Simulation summary

DFT-LDA predicts that wurtzite-structure AlN containing 6.25 at.% magnesium and 2.08 at.% molybdenum relative to total cations (fully relaxed, single Al44Mg3MoN48 SQS, single domain) (remark: not checked against measurements) has a stiffness matrix element C11 of 371 GPa, a stiffness matrix element C12 of 141 GPa, a stiffness matrix element C13 of 113 GPa, a stiffness matrix element C33 of 321 GPa and a stiffness matrix element C44 of 108 GPa.